First-principles data

Within DFT-r2SCAN, a neutral aluminum-site vacancy (site 4 of 4) in ordered AlP0.75Sb0.25 (Cm, no. 8) (supercell of 32 atoms) is found to have an average nearest-neighbor outward relaxation at the defect site of 0.009 Å and a maximum host-atom displacement of 0.170 Å.
A neutral palladium-site vacancy in O3 Pd1 Sr2 (Immm, no. 71) (+3.6% biaxial strain in the (001) plane, 30-atom supercell) was studied in DFT-PBE, where its average nearest-neighbor outward relaxation at the defect site equals 0.192 Å and its maximum host-atom displacement equals 0.229 Å.
A neutral indium-site vacancy in Al1 In1 N3 Sc1 (P3m1, no. 156) (supercell of 24 atoms) was studied in DFT (LDA), where its average nearest-neighbor outward relaxation at the defect site equals 0.094 Å and its maximum host-atom displacement equals 0.112 Å.
A neutral aluminum-site vacancy in aluminum tantalate (Pbcn, no. 60) (supercell of 48 atoms) was studied in DFT-r2SCAN, where its average nearest-neighbor outward relaxation at the defect site equals 0.176 Å and its maximum host-atom displacement equals 0.219 Å.
Within DFT-PBE, a neutral Co vacancy in MnCoF4 (Cmm2) (24-atom cell) is found to have an average nearest-neighbor outward relaxation at the defect site of 0.255 Å and a maximum host-atom displacement of 0.348 Å.
A neutral cesium-site vacancy in Cs1 O6 Se1 Te1 (Imma, no. 74) (supercell of 36 atoms) was studied in DFT-PBE, where its average nearest-neighbor outward relaxation at the defect site equals -0.012 Å and its maximum host-atom displacement equals 0.102 Å.
Within DFT-r2SCAN, a neutral titanium-site vacancy in ordered Zr0.75Ti0.25C (Pm-3m, no. 221) (supercell of 32 atoms) is found to have an average nearest-neighbor outward relaxation at the defect site of 0.194 Å and a maximum host-atom displacement of 0.194 Å.
Within DFT-r2SCAN, a neutral nitrogen-site vacancy (next to 4 Sc and 2 Y) in N2 Sc1 Y1 (Pmmn, no. 59) (supercell of 32 atoms) is found to have an average nearest-neighbor outward relaxation at the defect site of 0.086 Å and a maximum host-atom displacement of 0.118 Å.
Within r²SCAN+D3(BJ), a neutral tellurium-site vacancy (site 2 of 6) in Bi1 Sb3 Te6 (Cm, no. 8) (supercell of 30 atoms) is found to have an average nearest-neighbor outward relaxation at the defect site of -0.089 Å and a maximum host-atom displacement of 0.355 Å.
Within DFT-PBEsol, a neutral magnesium-site vacancy (site 2 of 2) in Mg1 O3 Zn2 (Cm, no. 8) (supercell of 36 atoms) is found to have an average nearest-neighbor outward relaxation at the defect site of 0.200 Å and a maximum host-atom displacement of 0.224 Å.
A neutral magnesium-site vacancy (next to 6 Br) in Br5 Cl1 Fe1 Mg2 (P3m1, no. 156) (supercell of 36 atoms) was studied in rVV10, where its average nearest-neighbor outward relaxation at the defect site equals 0.040 Å and its maximum host-atom displacement equals 0.087 Å.
A neutral hydrogen-site vacancy (site 2 of 2) in ordered H2Cd0.5Zn0.5O2 (P2/m, no. 10) (supercell of 30 atoms) was studied in r²SCAN+D3(BJ), where its average nearest-neighbor outward relaxation at the defect site equals 0.058 Å and its maximum host-atom displacement equals 0.827 Å.
Within DFT-PBEsol, a neutral sodium-site vacancy in brizziite (sodium antimonate) (supercell of 40 atoms) is found to have an average nearest-neighbor outward relaxation at the defect site of 0.037 Å and a maximum host-atom displacement of 0.164 Å.
A neutral carbon-site vacancy (site 1 of 3) in ordered Ta0.8Nb0.2C (R-3m, no. 166) (supercell of 40 atoms) was studied in DFT-PBEsol, where its average nearest-neighbor outward relaxation at the defect site equals 0.045 Å and its maximum host-atom displacement equals 0.050 Å.
Within DFT-r2SCAN, a neutral boron-site vacancy in B1 C1 La1 (I4mm, no. 107) (supercell of 24 atoms) is found to have an average nearest-neighbor outward relaxation at the defect site of -0.335 Å and a maximum host-atom displacement of 0.335 Å.
A neutral nitrogen-site vacancy (site 1 of 4) in Hf2 N3 Ti1 (P-3m1, no. 164) (supercell of 48 atoms) was studied in DFT-PBE, where its average nearest-neighbor outward relaxation at the defect site equals 0.103 Å and its maximum host-atom displacement equals 0.103 Å.
Within DFT-r2SCAN, a neutral ruthenium-site vacancy in TiSi2-type RuAl2 (supercell of 24 atoms) is found to have an average nearest-neighbor outward relaxation at the defect site of -0.008 Å and a maximum host-atom displacement of 0.068 Å.
Within DFT-PBEsol, a neutral cobalt-on-niobium antisite in L12 NbCo3 (supercell of 32 atoms) is found to have an average nearest-neighbor outward relaxation at the defect site of -0.068 Å and a maximum host-atom displacement of 0.068 Å.
Within DFT-PBEsol, a neutral gallium-on-aluminum antisite (site 3 of 3) in Al3 Ga2 In1 N6 (P3m1, no. 156) (supercell of 36 atoms) is found to have an average nearest-neighbor outward relaxation at the defect site of 0.047 Å and a maximum host-atom displacement of 0.051 Å.
A neutral cadmium-site vacancy in ordered Cd0.25Hg0.25Zn0.5S (R3m, no. 160) (supercell of 32 atoms) was studied in DFT-PBEsol, where its average nearest-neighbor outward relaxation at the defect site equals -0.179 Å and its maximum host-atom displacement equals 0.215 Å.
Within DFT-PBEsol, a neutral antimony-site vacancy (site 1 of 2) in ordered InP0.25As0.25Sb0.5 (Pmm2, no. 25) (supercell of 32 atoms) is found to have an average nearest-neighbor outward relaxation at the defect site of -0.295 Å and a maximum host-atom displacement of 0.651 Å.
Within PBE+D3(BJ), a neutral Te vacancy (site 1 of 8) in W3MoTe8 (Pm) (24-atom cell) is found to have an average nearest-neighbor outward relaxation at the defect site of 0.130 Å and a maximum host-atom displacement of 0.316 Å.
Within DFT-PBEsol, a neutral oxygen-site vacancy (next to 4 Pb) in O2 Pb1 Zn1 (P4/nmm, no. 129) (supercell of 32 atoms) is found to have an average nearest-neighbor outward relaxation at the defect site of -0.088 Å and a maximum host-atom displacement of 0.140 Å.
A neutral molybdenum-site vacancy (site 4 of 4) in Mo5 N8 Nb3 (Pmm2, no. 25) (supercell of 32 atoms) was studied in DFT-PBE, where its average nearest-neighbor outward relaxation at the defect site equals 0.049 Å and its maximum host-atom displacement equals 0.185 Å.
Within DFT-PBEsol, a neutral sulfur-site vacancy (site 3 of 3) in ordered ZnS0.6Se0.4 (Cm, no. 8) (supercell of 30 atoms) is found to have an average nearest-neighbor outward relaxation at the defect site of -0.223 Å and a maximum host-atom displacement of 0.537 Å.
Within DFT-PBEsol, a neutral lead-on-tellurium antisite in Pb1 Sn1 Te2 (R-3m, no. 166) (supercell of 28 atoms) is found to have an average nearest-neighbor outward relaxation at the defect site of -0.043 Å and a maximum host-atom displacement of 0.076 Å.
Within DFT-PBEsol, a neutral gallium-site vacancy in ordered Ga0.5Al0.5P0.5Sb0.5 (R3m, no. 160) (biaxially strained by -2.25% in the (0001) plane (ordered-cell indices), supercell of 28 atoms) is found to have an average nearest-neighbor outward relaxation at the defect site of -0.258 Å and a maximum host-atom displacement of 0.732 Å.
Within DFT-PBEsol, a neutral magnesium-site vacancy (site 2 of 3) in Mg6 O7 Zn1 (C2/m, no. 12) (supercell of 42 atoms) is found to have an average nearest-neighbor outward relaxation at the defect site of 0.132 Å and a maximum host-atom displacement of 0.174 Å.
Within DFT-PBEsol, a neutral thallium-site vacancy in thallium bismuth sulfide (R-3m, no. 166) (supercell of 28 atoms) is found to have an average nearest-neighbor outward relaxation at the defect site of 0.031 Å and a maximum host-atom displacement of 0.064 Å.
A neutral hafnium-on-titanium antisite in ordered Hf0.75Ti0.25C (C2/m, no. 12) (supercell of 32 atoms) was studied in DFT-PBEsol, where its average nearest-neighbor outward relaxation at the defect site equals 0.042 Å and its maximum host-atom displacement equals 0.044 Å.
Within DFT-PBEsol, a neutral bismuth-on-tellurium antisite in Bi1 O2 Sc1 Te1 (Fmm2, no. 42) (biaxially strained by -2% in the (110) plane (ordered-cell indices), supercell of 25 atoms) is found to have an average nearest-neighbor outward relaxation at the defect site of -0.006 Å and a maximum host-atom displacement of 0.038 Å.
Within PBE+D3(BJ), a neutral I vacancy (site 3 of 4) in MgHgI4 (P21/m) (24-atom cell) is found to have an average nearest-neighbor outward relaxation at the defect site of 1.624 Å and a maximum host-atom displacement of 2.102 Å.